Simulation summary

Within r2SCAN+rVV10, Nb2FeNi9 (P4/mmm) (on the lattice of Zr2FeNi9) is found to have a net magnetization of 0.41 Bohr magnetons per atom.

Within DFT (r2SCAN), CoPd (Pnma) is found to have a net magnetization of 1.18 Bohr magnetons per atom. Experiment gives CoPd (phase not stated) a saturation moment per atom of 1.16 μB.

Within mBEEF, RuTi2O6 (P312) is found to have a net magnetization of 0.22 Bohr magnetons per atom.

Within optB88-vdW, BiFeO3 (P4mm) (+1.5% uniaxial strain along [100]) is found to have a net magnetization of 0.00 Bohr magnetons per atom. As measured, BiFeO3 (perovskite) has a saturation moment per atom of 0.01 μB (in a saturating field, 5 K, weak ferromagnetism of canted antiferromagnet, epitaxial film, SQUID magnetometry).

CsTiI$_3$ (P6$_3$/mmc) was studied in DFT (r2SCAN), where its net magnetization equals 0.40 Bohr magnetons per atom.

Within DFT-PBEsol, a sheet of AmOBr (under an in-plane biaxial strain of +2.25%) is found to have a net magnetization of 2.00 Bohr magnetons per atom.

NiPtPd$_4$Au$_2$ (I4/mmm) was studied in DFT-PBEsol, where its net magnetization equals 0.18 Bohr magnetons per atom.

Within DFT-PBEsol, GaVSe$_4$ (P2$_1$2$_1$2) is found to have a net magnetization of 0.08 Bohr magnetons per atom.

V$_4$ZrS$_{10}$ (P$\bar{3}$m1) ((0001) in-plane biaxial strain of -1%) was studied in DFT (LDA), where its net magnetization equals 0.12 Bohr magnetons per atom.

Within DFT (r2SCAN), Ni2GeO4 (Fd-3m) is found to have a net magnetization of 0.57 Bohr magnetons per atom.

PtNi7 (P-6m2) (-2.4% biaxial strain in the (0001) plane) was studied in hybrid DFT (HSE06) (remark: doubtful: the cells may be in different spin or electronic states, so their differences needn't come from the stated change), where its net magnetization equals 0.81 Bohr magnetons per atom.

La$_2$Mn$_3$ZnSi$_4$ (P$\bar{4}$m2) (FM ordering) was studied in GAM, where its net magnetization equals 0.94 Bohr magnetons per atom.

Within r2SCAN+rVV10, Nb$_4$W$_2$CoNi (R$\bar{3}$m) ((0001) in-plane biaxial strain of +1%) is found to have a net magnetization of 0.34 Bohr magnetons per atom.

Within DFT-PBEsol, MnCoGe (P6$_3$/mmc) (-2.25% strain along [11$\bar{2}$0], no Poisson relaxation) is found to have a net magnetization of 0.91 Bohr magnetons per atom. Experimentally, unstrained MnCoGe (Ni2In type, P63/mmc) has a saturation moment per atom of 0.92 μB.

HfFeMg$_4$ (F$\bar{4}$3m) was studied in BLYP (remark: not the ground state), where its net magnetization equals 0.15 Bohr magnetons per atom.

VHf$_3$S$_4$Te$_4$ (P3m1) was studied in r2SCAN+rVV10, where its net magnetization equals 0.10 Bohr magnetons per atom.

Within BEEF-vdW, Nb$_4$Mo$_2$Co$_7$ (R3m) ((0001) in-plane biaxial strain of +3.6%) is found to have a net magnetization of 0.20 Bohr magnetons per atom.

Fe$_2$Co$_5$Ni$_3$ (P3m1) (in the Ru$_2$Co$_5$Ni$_3$ lattice) was studied in BEEF-vdW, where its net magnetization equals 1.57 Bohr magnetons per atom.

VMnAl2 (P4/mmm) (-1.5% biaxial strain in the (001) plane) was studied in PBEsol+SOC, where its net magnetization equals 0.64 Bohr magnetons per atom.

D019 WCo3 (P63/mmc) (+2.4% biaxial strain in the (0001) plane, other dimensions held) was studied in DFT-PBEsol, where its net magnetization equals 0.21 Bohr magnetons per atom.

Within hybrid DFT (HSE06), CoNiInSb (Pmma) ((100) in-plane biaxial strain of -3%) (remark: doubtful: the cells may be in different spin or electronic states, so their differences needn't come from the stated change) is found to have a net magnetization of 0.36 Bohr magnetons per atom.

Within DFT-PBEsol, Fe$_{14}$AlSn (Cmmm) is found to have a net magnetization of 1.86 Bohr magnetons per atom.

Within hybrid DFT (HSE06), MnN$_2$Se$_2$ (C2/m) (moments aligned ↑↑↓) is found to have a net magnetization of 0.22 Bohr magnetons per atom.

Na$_2$PuCl$_6$ (C2/m) was studied in hybrid DFT (HSE06), where its net magnetization equals 0.44 Bohr magnetons per atom.